First-principles data

SiOCH, modeled as methylated amorphous SiO2 with 2.8 Si-CH3 and 1.4 OH per nm², tricarbonyl(1,3-cyclohexadiene)ruthenium adsorbed on a full inhibitor layer of butylphosphonic acid (bound by BuPO3H2 + OH* → PC4H10O3* + H2O; 0.7 per nm²), in-plane cell area 1.45 nm², pressure of the gas 10 Pa
functional: transition-state theory on r2SCAN+rVV10
remark: not checked against measurements; one patch of a glass that a learned potential made; the slab may have a lower form; with estimated vibrations
log10 of the equilibrium fractional coverage by the intact molecule, ignoring reactions (250 °C): -8.4

Si(110), with one H on each top Si atom, etch step (*Si)(*SiH)2SiH + NH3(g) → (*Si)(*SiH)SiH(NH2) + *SiH2 (NH3 breaking the Si-Si chain bond), 1.25 nm² cell
functional: transition-state theory on HSE06-D3(BJ)//r2SCAN+rVV10 with a ωB97M-V cluster correction
remark: r2SCAN+rVV10 missed its lab check on barriers
log10 of the rate of crossing the barrier in s⁻¹ (from the gas at 1 Torr, per free site, 25 °C): -25.8
log10 of the rate of crossing the barrier in s⁻¹ (from the gas at 1 Torr, per free site, 250 °C): -13.7
log10 of the rate of crossing the barrier in s⁻¹ (from the gas at 1 Torr, per free site, 600 °C): -7.1
log10 of the rate constant of crossing the barrier in s⁻¹ (from the adsorbed state, 25 °C): -19.8

CH3Cl* → CH3* + Cl* on Ru(0001)
functional: optB88-vdW//rev-vdW-DF2
remark: the same calculation in rev-vdW-DF2 missed its lab check
activation barrier from the adsorbed reactant: 0.69 eV
energy of the transition state relative to the gas-phase reactant: 0.01 eV

gas-phase dissociative ionization e⁻ + RuCpEt → RuCp⁺ + C2H5 + 2 e⁻
functional: ωB97M-V//ωB97X-D3(BJ)
remark: not checked against measurements
thermochemical threshold energy at 0 K: 8.78 eV

diamond(111), with one H on each top C atom, reaction C-H* + Hf(NMe2)4 → C-Hf(NMe2)3* + HNMe2 (ligand exchange on a hydrogen-ended surface), 0.88 nm² surface cell
functional: rev-vdW-DF2//r2SCAN+rVV10
remark: not checked against measurements; crowded by its periodic images
adsorption energy before reaction (negative if bound): -0.63 eV

Cl_O in amorphous In-Ga-Zn-O (In:Ga:Zn = 2:3:1), original O-site coordination: 1 Ga + 2 In at 1.83, 2.01 and 2.33 Å, respectively
functional: HSE06 (relaxed in HSE06)
remark: a learned potential made the glass; not checked against measurements; one site in one model; the ion has left its site, so it's more like an interstitial near a neutral vacancy
transition level below conduction band (+1/-1): 0.01 eV

InGaZnO4 quenched into the amorphous state at 3 K ps⁻¹, O vacancy holding two H (charge +1; as H2; the missing O was bonded to 1 In, 1 Ga and 1 Zn; nearest metals In at 2.1 Å, Zn at 2.4 Å, Zn at 2.9 Å, Ga at 3.0 Å and Ga at 3.2 Å)
functional: LAK on r2SCAN geometries
remark: not checked against measurements; a learned potential made the glass; it may ionize in a larger cell; this form is never the stable one in HSE06
standard deviation of the whole ESR pattern from In, Ga and H hyperfine splittings: 678.2 mT
standard deviation of the whole ESR pattern from In, Ga and H hyperfine splittings (without the nucleus that adds most): 7.6 mT
participation ratio of the spin (as a share of a cell of about 170 atoms): 0.026

wet-etch step in which aqueous NH2OH, reacting through its O, breaks the Ga-O bond of Ga(OH)2(H2O)-OGa(OH)2(H2O) (cluster model for Ga2O3), microsolvated by 3 extra waters, 1 mol/L etchant, metal binds the entering ligand first
functional: PBE0-D3(BJ)/SMD//B3LYP-D4
remark: this method missed its lab check; the change with temperature is unreliable; the metal has fewer neighbors than in many solids, so may react far more easily than its film; the metal may hold too few waters; ωB97M-V's barriers on metals are below measured ones; forms with a further bridge, which can be much lower, were left out
log10 of the Eyring rate per bond in s⁻¹ (80 °C, 1 mol/L of etchant): 6.8

monoclinic hafnium(IV) oxide, (C_O–Mg_Hf) defect complex, charge -2, at a 3-fold site of O, C1 symmetry, atom: the defect's C, with 1 O and 3 Hf as neighbours
functional: RPBE at r2SCAN's lattice
single-atom (Einstein) wavenumber (stiffest axis, with all other atoms held): 745 cm-1

LiIr (space group P-6m2, hexagonal)
functional: PBEsol
remark: not checked against measurements
product ρλ of resistivity and mean free path (constant mean free path, along a): 5.30 ×10⁻¹⁶ Ω m²
product ρλ of resistivity and mean free path (constant mean free path, along c): 888 ×10⁻¹⁶ Ω m²
product ρλ of resistivity and mean free path (constant mean free path, averaged over directions): 7.92 ×10⁻¹⁶ Ω m²

α-aluminum(III) oxide (space group R-3c, rhombohedral), (Zr_Al–H_i) defect complex, charge -2, C3 symmetry, local vibrational mode: the highest of 2, an asymmetric Al-H-Zr stretch
functional: PBEsol at r2SCAN's lattice
remark: rough, as the stretch pulls hard on its neighbours
harmonic wavenumber: 2352 cm-1

perovskite BaTiO3 with 2 substitutional Y_Ba and 1 V_Ba in 8 formula units, zero-stress geometry in P4mm, lowest-energy atomic arrangement found, axes chosen so that apc ≤ bpc ≤ cpc
functional: PBEsol
remark: not checked against measurements; functionals give different forms of the perovskite cell; includes local shifts around the defects
mean polar displacement of Ti along a: 0.000 Å
mean polar displacement of Ti along b: 0.000 Å
mean polar displacement of Ti along c: 0.313 Å

Al(C2H5)3 adsorbed on Al/Ni-terminated NiAl(110) precovered with 3.0 (Cp) per nm², 1.64 nm² cell
functional: RPBE//rev-vdW-DF2
remark: the same calculation in rev-vdW-DF2 missed its lab check on clean surfaces; the clean surface's cell may differ in width; it binds differently on the clean surface
change in adsorption energy from the clean surface (positive if weaker): 0.08 eV

amorphous In-Zn-O with In:Zn = 1:2, O atom (bonded to 2 In and 2 Zn; 3.27 Å from the defect) at an O vacancy (charge 0; the missing O was bonded to 2 In and 2 Zn; nearest metals In at 1.5 Å, Zn at 1.9 Å, In at 2.6 Å, Zn at 3.0 Å and Zn at 3.0 Å)
functional: HSE06 on r2SCAN geometries
remark: such values missed their lab check; a learned potential made the glass
quadrupole coupling C_Q of ¹⁷O: -3.25 MHz

CH3Cl* on Co/Si-terminated CoSi2(110)
functional: optB88-vdW//rev-vdW-DF2
remark: the same calculation in rev-vdW-DF2 missed its lab check
adsorption energy (negative if bound): -0.60 eV
formation energy (against CH4(g), HCl(g) and H2(g)): 0.23 eV

free-standing (-101) slab of monoclinic (P21/c) Hf0.5Zr0.5O2 with 8 cation layers, alternating Hf/Zr planes, under +3% in-plane biaxial strain, no adsorbates
functional: HSE06 on r2SCAN+rVV10 geometries
remark: not checked against measurements; the k-mesh can miss a band edge
electron affinity (from the bulk band edge, mean of both faces): 1.74 eV

gas-phase dissociative electron attachment e⁻ + Ga(iPr)2 → Ga(iPr) + iPr⁻
functional: PBE0-D3(BJ)//ωB97X-D3(BJ)
remark: not checked against measurements
thermochemical threshold energy at 0 K: 1.48 eV

fivefold-coordinated site on GaF3(01-12), top Ga atom (originally bonded to 5 F) carrying 2 CH3 (the surface has 2 F fewer), 2.01 nm² surface cell
functional: r2SCAN+rVV10
remark: a state may be metastable
Bader charge of the Ga atom: 1.63 e
total Bader charge of the ligands: -0.54 e
outward displacement of the Ga atom: 1.33 Å
length of the Ga atom's shortest bond to the surface: 1.94 Å
number of the Ga atom's remaining bonds to the surface: 2

gaseous Zr(NMe2)(OH), name: (dimethylamido)(hydroxo)zirconium
functional: PBE0-D3(BJ)//ωB97X-D3(BJ)
remark: a ground state's spin is unsure
electronic energy of the triplet relative to the singlet: -0.03 eV

gas-phase reaction MoMe6 → MoMe5 + Me
functional: a collision-limit estimate on ωB97M-V//PBE0-D3(BJ)
remark: not checked against measurements
log10 of an upper bound on the high-pressure rate constant in s⁻¹ (200 °C): 9.3
log10 of an upper bound on the high-pressure rate constant in s⁻¹ (300 °C): 11.2
log10 of an upper bound on the high-pressure rate constant in s⁻¹ (400 °C): 12.4

Ta at the Σ13 (431)[-111] symmetric tilt grain boundary in bcc Mo, one solute atom per 1.01 nm²
functional: r2SCAN
remark: only its sign was checked against measurements
Rice-Wang change in the work of separation per solute atom (negative if embrittling) (solute left where the cleavage finds it): 0.23 eV
change in the work of separation per area (solute left where the cleavage finds it): 0.04 J/m²

reaction Ir(MeCp)* → Ir(cyclo[C(CH2)CHCHCHCH])* + H* on Ir(211)
functional: RPBE//rev-vdW-DF2
remark: this method puts whole depositions too far uphill
reaction energy (each species adsorbed separately): -0.55 eV

amorphous In-Ga-O with In:Ga = 2:1, O atom (bonded to 3 In and 1 Ga at 1.83 to 2.45 Å), defect-free, melt-quenched sample 1
functional: r2SCAN
remark: such values missed their lab check; a learned potential made the glass
quadrupole coupling C_Q of ¹⁷O: 3.04 MHz
field-gradient asymmetry η: 0.68

indium monophosphide (space group F-43m, cubic), shear displacement of 1/6[11-2] across the (111) slip plane, slip between the closely spaced atomic planes (glide set)
functional: LDA on r2SCAN geometries
remark: not checked against measurements
unstable stacking fault energy (relaxed only along the normal): 1166 mJ/m²
fault energy after the whole slip (relaxed only along the normal): 26.2 mJ/m²

a-In–Ga–Zn–O with cation ratio In:Ga:Zn = 2:1:1, Zn atom (bonded to 4 O; 3.53 Å from the defect) at an O vacancy holding one H (charge +1; as H on metal; the missing O was bonded to 1 In, 1 Ga and 2 Zn; nearest metals In at 1.9 Å, Zn at 2.0 Å, Zn at 2.1 Å, Ga at 2.2 Å and Ga at 3.6 Å)
functional: LAK on r2SCAN geometries
remark: such values missed their lab check; a learned potential made the glass
quadrupole coupling C_Q of ⁶⁷Zn: 24.6 MHz

clean C54-TiSi2(001), surface Ti atom (bonded to 8 Si, and to N of the adsorbate; level with the adsorbate-free surface's top heavy atom; one of 2 alike) beside intact adsorbed benzotriazole, areal coverage of 0.64 per square nanometer
functional: RPBE ΔSCF on r2SCAN+rVV10 geometries
remark: its lab check passed, but had no case like this; the thin slab distorts; the surface is metastable, as it has a lower form
core-level Ti 2p3/2 binding-energy shift (relative to the substrate's own line): 0.55 eV

initially bare Si0.5Ge0.5(100), with buckled dimers (p(2×2)), after adsorbing 8.2 Br per nm², 1.23 nm² surface cell
functional: r2SCAN+rVV10
remark: a rebuilt layer, which a real surface needn't reach; from a provisional projection; one random arrangement of the alloy
mean ICOHP of the intact back bonds to Ge, Si before the modification (surface Si bonded to 1 Br of the added atoms): -5.83 eV
mean ICOHP of the intact back bonds to Ge, Si after the modification (surface Si bonded to 1 Br of the added atoms): -5.38 eV

CH3CH2C* on N/Ti-terminated TiN(100)
functional: rev-vdW-DF2
remark: this method missed its lab check
formation energy (against CH4(g) and H2(g)): 3.44 eV

Mo2N (space group I41/amd), free-standing 0.37 nm thick (101) film, 6 atomic layers, both faces Mo-terminated and cut 0.94 Å above the next Mo/N layer, 300 K, current along [010]
functional: RPBE on rescaled r2SCAN geometries
remark: not checked against measurements
ballistic conductance per width (Fermi level shifted by -0.2 eV): 3.61 G₀/nm
ballistic conductance per width (Fermi level shifted by -0.1 eV): 3.48 G₀/nm
ballistic conductance per width (Fermi level shifted by +0.1 eV): 2.78 G₀/nm
ballistic conductance per width (Fermi level shifted by +0.2 eV): 2.37 G₀/nm

Br_Rh in the outermost atomic layer of Rh(111), relaxed Br position: off-site
functional: RPBE on rescaled rev-vdW-DF2 geometries
remark: the same calculation in rev-vdW-DF2 missed its lab check on pure metals; metastable, as the impurity lies lower away from the site
substitution energy (Br taken from gaseous HBr minus ½ H2, Rh returned to solid Rh): 0.07 eV
segregation energy (from the like site 4.3 Å deep, negative if this site is favored): -3.61 eV

β-Si3N4(0001) slab terminated by 6.0 NH2 and 6.0 NH per square nanometer of surface, Si atom (bonded to 2 F, and to N of the surface) of intact adsorbed SiF2, areal coverage of 0.67 per square nanometer
functional: PBEsol ΔSCF on r2SCAN+rVV10 geometries
remark: its lab check passed, but had no case like this; at best metastable, as a reacted form is lower
core-level Si 2p3/2 binding energy (from the vacuum level of the adsorbate-free surface, calibrated to one measured line): 105.35 eV
core-level Si 2p3/2 binding-energy shift (relative to the substrate's own line): 0.80 eV

antipolar orthorhombic HfO2 (Pbca) with 12.5 cat.% Al, 6.25 cat.% Ge and charge-compensating oxygen vacancies (3.12% of O sites), zero stress, one Hf26Al4Ge2O62 special quasirandom structure (SQS)
functional: r2SCAN+rVV10
remark: not checked against measurements; the polar phase is strongly distorted
energy relative to the polar Pca21 phase: 2.4 meV per formula unit